Calculated properties

compound	space group	system	functional	remark	isotropic component of the ⁹¹Zr hyperfine tensor [MHz]
monoclinic ZrO2	P21/c	C on O's site next to a vacancy of O, charge +1, spin 1/2, on the O site with 4 Zr at a mean 2.21 Å and the O site with 3 Zr at a mean 2.09 Å, about C1 symmetry, nucleus: Zr with 6 O at 2.06 to 2.32 Å and 1 C at 2.39 Å, 2.39 Å from the atom with the most spin	PBEsol on HSE06 geometries	this charge is never the stable one; the isotropic part is numerically unsure by about 3 MHz; the isotropic part lacks core polarization	-13.2